Calculated properties

Within PET-OMat-S (machine-learned potential), Mg5S3Se2 (Cm) is found to have a volume of 25 Å^3/atom. Within DFT (PBEsol), Cd₃S₂Se (Cm) ((100) in-plane biaxial strain of -1.5%) is found to have a volume of 26 Å^3/atom. HfTiO₄ (P4̄2₁m) ((110) in-plane biaxial strain of -1.6%) was studied in DFT (PBE), where its volume equals 11 Å^3/atom. Within PET-OMAD-S (machine-learned potential), wurtzite AlP (P6₃mc) (P = 4 GPa) is found to have a volume of 20 Å^3/atom.